Simulation summary

formula  symmetry  system  theory  ionization potential [eV]
AlBi₂Ga (112̄0) surface  P3m1  6.7 Å film  optB88-vdW  4.63
CdHgSTe (112̄0) surface  R3m  4.4 Å film  PBE+D3  5.51